Computed values

Sr3PdGa10O20 in C2/m / r²SCAN / maximum polar-mode LO frequency ω_LO: 849 cm⁻¹
2H-GaS / r2SCAN and r2SCAN+rVV10 / maximum polar-mode LO frequency ω_LO: 359 cm⁻¹
Gd2Cl3 in C2/m, monoclinic / r2SCAN+rVV10 and HSE06 / maximum polar-mode LO frequency ω_LO: 244 cm⁻¹
VAg5O4F2 in Amm2, orthorhombic / r²SCAN / maximum polar-mode LO frequency ω_LO: 840 cm⁻¹
Ta2Cd2O7 in Fd-3m, cubic / r²SCAN / maximum polar-mode LO frequency ω_LO: 751 cm⁻¹
W3In2O12 in Pbcn, orthorhombic / r²SCAN / maximum polar-mode LO frequency ω_LO: 1027 cm⁻¹
ScYLa2Se6 in P2_1/c, monoclinic / r2SCAN and r2SCAN+rVV10 / maximum polar-mode LO frequency ω_LO: 277 cm⁻¹
MnRb2P2S6 in P2_1/c, monoclinic / r2SCAN+rVV10 and HSE06 / maximum polar-mode LO frequency ω_LO: 643 cm⁻¹